Calculated properties

Calculations on Ag2CoI4 in P-42m (UUD spin structure) with HSE06 yield a largest local spin magnetic moment μ_spin of 2.617 μB and a total energy relative to the calculation initialised with parallel magnetic moments of -1.255 meV per Co atom.